Computed values

Q: What does RPBE give for the •Ge≡Ge3 defect near the HfO₂/Ge(001) interface (0.7 Å into the Ge from interface 2, the lower (001) face of Ge against HfO2, total charge 0, reaction: Ge• + H2 → Ge-H + H) (remark: one path at one site in one model; the released atom ends up bonded, not free; an end point may not be fully relaxed; more than one step, with one saddle converged; not checked against measurements)?
A: The activation energy of the forward reaction is 0.88 eV.